We ran r2SCAN meta-GGA on manganese iron gold nitride (MnFe3AuN4) (No. 8) and found that its maximum local moment m$_{max}$ is 3.04 μ_B, its saturation magnetisation μ_0M_s is 0.00 T and its spin polarization ratio at the Fermi energy (absolute value) is 0.00 %. When B2 MnNi is calculated with r2SCAN meta-GGA, the maximum local moment m$_{max}$ is 3.78 μ_B, the saturation magnetisation μ_0M_s is 2.25 T, the spin polarization ratio at the Fermi energy (absolute value) is 39 % and the energy gain of the FM state over the most stable alternative spin configuration is 139 meV per magnetic atom. We ran r2SCAN meta-GGA on Ti$_9$SbS$_{16}$ (P$\bar{3}$m1, trigonal) (remark: the magnetic order is undecided) and found that its maximum local moment m$_{max}$ is 0.09 μ_B, its saturation magnetisation μ_0M_s is 0.02 T, its spin polarization ratio at the Fermi energy (absolute value) is 10 % and its energy gain of the FM state over the most stable alternative spin configuration is 0.0 meV per magnetic atom. When CuMg$_8$Mn$_7$O$_{24}$ (P$\bar{1}$, triclinic) is calculated with r2SCAN+U (remark: the magnetic order is undecided), the maximum local moment m$_{max}$ is 2.64 μ_B. When Ir2VAl (Fm-3m) is calculated with r2SCAN meta-GGA, the maximum local moment m$_{max}$ is 1.66 μ_B, the saturation magnetisation μ_0M_s is 0.00 T, the spin polarization ratio at the Fermi energy (absolute value) is 0.00 % and the energy gain of the FM state over the most stable alternative spin configuration is -27 meV per magnetic atom. When Ba$_2$NiIrO$_6$ (P$\bar{6}$m2, hexagonal) is calculated with r2SCAN+U, the maximum local moment m$_{max}$ is 1.75 μ_B, the saturation magnetisation μ_0M_s is 0.00 T, the spin polarization ratio at the Fermi energy (absolute value) is 0.00 % and the energy gain of the FM state over the most stable alternative spin configuration is -4 meV per magnetic atom. We ran r2SCAN meta-GGA on ScCo$_7$Ga$_{16}$ (C2/m, monoclinic) and found that its maximum local moment m$_{max}$ is 1.13 μ_B, its saturation magnetisation μ_0M_s is 0.00 T and its spin polarization ratio at the Fermi energy (absolute value) is 0.00 %. When CuScNb$_7$TcO$_{21}$ (P1, triclinic) is calculated with r2SCAN meta-GGA, the maximum local moment m$_{max}$ is 2.08 μ_B, the saturation magnetisation μ_0M_s is 0.00 T and the energy gain of the FM state over the most stable alternative spin configuration is -2 meV per magnetic atom.